Calculated properties

- ordered Cs₀.₅Li₀.₅AmO₂ (#63): DFT-r2SCAN magnetisation 1.07 T, spin polarisation at Fermi level 100 %
- CuMnSi₂Y (#119): DFT-r2SCAN magnetisation 0.50 T, spin polarisation at Fermi level -38 %